DFT results

With ωB97X-D3(BJ), we obtain for gaseous CoHCl2⁻ (quartet, anion of: dichlorohydridocobalt) a q_Hirshfeld(Co) of 0.13 e, a q_Hirshfeld(H) of -0.22 e, a Hirshfeld (stockholder) charge of each Cl atom of -0.45 e, a Hirshfeld spin population ρ_spin(Co) of 2.72, a Hirshfeld spin population ρ_spin(H) of 0.09 and a Hirshfeld spin population on each Cl atom of 0.10.
Calculations on amorphous-phase ZrSi₂ (melt-quenched) with GGA-PBEsol (remark: a learned potential made the glass) yield an electronic density of states at the Fermi energy of 0.44 states/(eV atom) and an energy above the Cmcm crystal of 0.302 eV/atom.